Computed values

Crystal  Case  Theory  Remark  Result
reaction Ni(CH2CHCH2)(Cp)* + H* → Ni(CH2CHCH2)* + CpH* on Ni-terminated δ-Ni2Si(100) (axes b < a < c) precovered with 7.6 H per nm²  1.05 nm² cell  optB88-vdW//rev-vdW-DF2  the same calculation in rev-vdW-DF2 missed its lab check on clean surfaces' barriers; the layer rearranges into a higher form than its reference, and a lower one may exist; an adsorbate's ring lies on the surface, and has nearly left its metal; the barrier may be too low, as DFT didn't follow the whole path; DFT didn't follow the whole path  Ea relative to separately adsorbed reactants 0.56 eV
the reaction Al(CH3)2BrCl* + ZrBr3* → Zr(CH3)Br3* + Al(CH3)BrCl* on Al-terminated D023-ZrAl3(110)  -  optB88-vdW//rev-vdW-DF2  the same calculation in rev-vdW-DF2 missed its lab check; further bonds break past the saddle  Ea relative to separately adsorbed reactants 1.44 eV
the reaction Ru(EtCp)(dmpd)* + O* → Ru(EtCp)* + CH3C(CH2)CHC(CH3)CH2O* on Ru(0001) precovered with 5.0 O per nm²  1.59 nm² cell, dmpd: 2,4-dimethylpentadienyl  optB88-vdW//rev-vdW-DF2  the same calculation in rev-vdW-DF2 missed its lab check on clean surfaces' barriers; the path may rise further; only an estimate, as no saddle converged  Ea relative to separately adsorbed reactants 2.69 eV
reaction Ni(tmeda)Cl2* + O* → Ni(CH3N(CH3)CH2CHN(CH3)CH3)Cl2* + OH* on Ni(111)  tmeda: tetramethylethylenediamine  rev-vdW-DF2  this method missed its lab check; the barrier may be far too high, as the path may not begin at the reactant's lowest pose; only an estimate, as no saddle converged  Ea relative to separately adsorbed reactants 1.88 eV
reaction MoCl4* + H* → MoCl3* + HCl* on Si-terminated Mo3Si(110) precovered with 14.8 H per nm²  1.35 nm² cell  rev-vdW-DF2  this method missed its lab check on clean surfaces' barriers; an adsorbed state may be short-lived; the layer rearranges into a higher form than its reference, and a lower one may exist; the barrier may be too low, as DFT didn't follow the whole path; only an estimate, as no saddle converged  Ea relative to separately adsorbed reactants 2.62 eV
reaction HfCpNCl2* + H* → HfCpNCl* + HCl* on Hf/N-terminated HfN(100)  -  rev-vdW-DF2  this method missed its lab check; freeing the products takes more than this barrier; only an estimate, as no saddle converged; a reactant or product has no intact minimum  Ea relative to separately adsorbed reactants 1.98 eV
the reaction Rh(cod)(Cp)* + O* → Rh(cyclo[CH2CH2CHCHCH2CHCHCH])(Cp)* + OH* on Rh(100)  cod: 1,5-cyclooctadiene  optB88-vdW//rev-vdW-DF2  the same calculation in rev-vdW-DF2 missed its lab check; a lower path, on which other bonds change too, may exist  Ea relative to separately adsorbed reactants 1.54 eV
reaction Ni(tmeda)Cl2* + SiH3* → Ni(tmeda)Cl* + SiH3Cl* on Ni/Si-terminated NiSi(010) (axes b < a < c)  tmeda: tetramethylethylenediamine  RPBE//rev-vdW-DF2  a pose with a barely broken bond is lower; the path may rise further; may include a sideways shift of the top layer, which this method favours; only an estimate, as no saddle converged  Ea relative to separately adsorbed reactants 0.55 eV
chlorine-assisted abstraction CH3CH2OH* + Cl* → CH3CH2O* + HCl* on Ir(111) precovered with 7.8 Cl per nm²  1.03 nm² cell  optB88-vdW//rev-vdW-DF2  the same calculation in rev-vdW-DF2 missed its lab check on clean surfaces' barriers; the layer rearranges into a higher form than its reference, and a lower one may exist; the barrier may be too high, as the path starts above the reactants' lowest state; the search may have missed a lower arrangement of the layer  Ea relative to separately adsorbed reactants 1.46 eV; activation energy of the reverse reaction from the separately adsorbed products 0.50 eV
reaction of adsorbed AlF with adsorbed H to form adsorbed Al and adsorbed HF on Al-terminated Ni2Al3(10-11)  -  r²SCAN+rVV10//rev-vdW-DF2  the same calculation in rev-vdW-DF2 missed its lab check; a lower path, on which other bonds change too, may exist  Ea relative to separately adsorbed reactants 2.84 eV
reaction Ti(N(CH3)2)4* + H* → Ti(N(CH3)2)3* + HN(CH3)2* on Si-terminated C54-TiSi2(111) precovered with 13.2 H per nm²  1.82 nm² cell  rev-vdW-DF2  this method missed its lab check on clean surfaces' barriers; the surface itself rearranges; the layer rearranges into a lower form than its reference; the layer has a lower arrangement that the search missed; the search may have missed a lower arrangement of the layer; may include a further rebuilding of the surface  Ea relative to separately adsorbed reactants 1.92 eV
conversion of adsorbed MoCl5 and adsorbed SiH3 into adsorbed MoCl4 and adsorbed SiH3Cl on Si-terminated Mo5Si3(110)  -  rev-vdW-DF2  this method missed its lab check; a much lower path may exist; only an estimate, as no saddle converged; further bonds break past the saddle  Ea relative to separately adsorbed reactants 2.46 eV
the reaction MoF5* + Si* → MoF4* + SiF* on Si-terminated tetragonal MoSi2(112) precovered with 16.9 Si per nm²  1.24 nm² cell  optB88-vdW//rev-vdW-DF2  the same calculation in rev-vdW-DF2 missed its lab check on clean surfaces' barriers; the surface itself rearranges; the layer rearranges into a lower form than its reference; an adsorbed state may be short-lived; a ligand has nearly left the adsorbed molecule; the layer has a lower arrangement that the search missed  Ea relative to separately adsorbed reactants 0.58 eV
conversion of adsorbed Al(CH3)2Cl2 and adsorbed NiCl into adsorbed Al(CH3)Cl2 and adsorbed Ni(CH3)Cl on Al-terminated NiAl(100)  -  optB88-vdW//rev-vdW-DF2  the same calculation in rev-vdW-DF2 missed its lab check; the saddle is only one stage's, and another may be higher; DFT didn't follow the whole path  Ea relative to separately adsorbed reactants 0.38 eV
reaction Cu(Cp)* + H* → Cu* + CpH* on Al/Cu-terminated θ-CuAl2(101)  -  optB88-vdW//rev-vdW-DF2  the same calculation in rev-vdW-DF2 missed its lab check; the saddle is only one stage's, and another may be higher; DFT didn't follow the whole path  Ea relative to separately adsorbed reactants 0.97 eV
reaction Ti(N(CH3)2)2Cl2* + H* → Ti(N(CH3)2)2Cl* + HCl* on Al-terminated Al3Ti(110) precovered with 17.1 H per nm²  1.4 nm² cell  rev-vdW-DF2  this method missed its lab check on clean surfaces' barriers; the layer rearranges into a higher form than its reference, and a lower one may exist; the search may have missed a lower arrangement of the layer; only an estimate, as no saddle converged  Ea relative to separately adsorbed reactants 2.28 eV; ETS(covered) − ETS(clean), both relative to the gas phase 1.36 eV
the reaction MoCp2Cl2* + Al(CH3)3* → MoCp2Cl* + Al(CH3)3Cl* on Mo(110)  -  rev-vdW-DF2  this method missed its lab check; the barrier may be far too high, as the path may not begin at the reactant's lowest pose; only an estimate, as no saddle converged  Ea relative to separately adsorbed reactants 0.50 eV
reaction Cu(CH3CH(CH2)CH3)* + H* → Cu* + CH3CH(CH3)CH3* on Al/Cu-terminated η2-CuAl(001) (axes b < c < a)  -  rev-vdW-DF2  this method missed its lab check; a lower minimum lies just before the saddle  Ea relative to separately adsorbed reactants 1.09 eV
conversion of adsorbed Pt(cod) and adsorbed O into adsorbed Pt(cyclo[CH2CH2CHCHCH2CHCHCH]) and adsorbed OH on platinum(111)  cod: 1,5-cyclooctadiene  rev-vdW-DF2  this method missed its lab check  Ea relative to separately adsorbed reactants 1.30 eV
the reaction TaCp2* + H* → Ta(Cp)* + CpH* on Si-terminated TaSi2(10-12)  -  r²SCAN+rVV10//rev-vdW-DF2  the same calculation in rev-vdW-DF2 missed its lab check; the saddle is only one stage's, and another may be higher; the barrier may be far too high, as the path may not begin at the reactant's lowest pose; DFT didn't follow the whole path  Ea relative to separately adsorbed reactants 1.23 eV
reaction NbI5* + H* → NbI4* + HI* on Si-terminated NbSi2(10-12) precovered with 9.8 H per nm²  1.53 nm² cell  RPBE//rev-vdW-DF2  the surface itself rearranges; the layer rearranges into a higher form than its reference, and a lower one may exist; the barrier may be too high, as the path starts above the reactants' lowest state  Ea relative to separately adsorbed reactants 1.58 eV
reaction ScCl3* + Si* → ScCl2* + SiCl* on Sc/Si-terminated ScSi(010) (axes c < a < b)  -  rev-vdW-DF2  this method missed its lab check; close to its periodic image, so may depend on the cell's size  Ea relative to separately adsorbed reactants 2.54 eV
reaction TaCp2(NH)* + H* → TaCp(NH)* + CpH* on N-terminated ε-TaN(10-11)  -  r²SCAN+rVV10//rev-vdW-DF2  the same calculation in rev-vdW-DF2 missed its lab check; the barrier may be far too high, as the path may not begin at the reactant's lowest pose; the path's real top is probably higher; only an estimate, as no saddle converged  Ea relative to separately adsorbed reactants 2.42 eV
Me-amd_ads + O_ads → CH3NC(CH3)NCH2_ads + OH_ads on Co(0001)  Me-amd: N,N'-dimethylacetamidinate  optB88-vdW//rev-vdW-DF2  the same calculation in rev-vdW-DF2 missed its lab check  Ea relative to separately adsorbed reactants 1.32 eV
the reaction SiH4* + F* → SiH3* + HF* on Si-terminated PtSi(011) (axes b < a < c) precovered with 5.1 F per nm²  1.58 nm² cell  rev-vdW-DF2  this method missed its lab check on clean surfaces' barriers; it may split as it lands; the surface itself rearranges; the barrier may be too high, as the path starts above the reactants' lowest state  Ea relative to separately adsorbed reactants 1.92 eV
Al(C2H5)3F* + RuF4* -> Al(C2H5)2F* + Ru(C2H5)F4* on Al/Ru-terminated RuAl (110)  -  r²SCAN+rVV10//rev-vdW-DF2  the same calculation in rev-vdW-DF2 missed its lab check; a bond is so stretched that an adsorbate may be little more than its pieces; the energy of spin polarization is rev-vdW-DF2's; the barrier may be far too high, as the path may not begin at the reactant's lowest pose; the path's real top is probably higher; only an estimate, as no saddle converged; the slab's lower magnetic state isn't used; further bonds break past the saddle  Ea relative to separately adsorbed reactants 1.76 eV
reaction TiCpCl3* + H* → TiCpCl2* + HCl* on Al-terminated γ-TiAl(110) precovered with 6.6 H per nm²  1.37 nm² cell  rev-vdW-DF2  this method missed its lab check on clean surfaces' barriers; the layer rearranges into a lower form than its reference; the layer has a lower arrangement that the search missed; the path's real top is probably higher; only an estimate, as no saddle converged  Ea relative to separately adsorbed reactants 1.45 eV
reaction Si3H8* + Cl* → SiH3SiH2SiH2* + HCl* on Si-terminated IrSi(011) (axes b < a < c) precovered with 7.6 Cl per nm²  1.57 nm² cell  RPBE//rev-vdW-DF2  the layer rearranges into a higher form than its reference, and a lower one may exist  Ea relative to separately adsorbed reactants 2.55 eV